Simulation summary

compound  space group  case  theory  remark  principal ¹³⁹La hyperfine value (smallest in size) [MHz]  principal ¹³⁹La hyperfine value (middle in size) [MHz]  principal ¹³⁹La hyperfine value (largest in size) [MHz]
hexagonal lanthanum oxide  P3̄m1, no. 164  oxygen divacancy, charge +1, spin 1/2, on the O site with 6 La at a mean 2.73 Å and the O site with 4 La at a mean 2.39 Å, about Cs symmetry, nucleus: La with 6 O at 2.33 to 2.74 Å, 6.94 Å from the atom with the most spin  HSE06  hardly checked against measurements for such a metal; the orbital term is left out, and may be large; the isotropic part lacks core polarization  67.3  67.7  111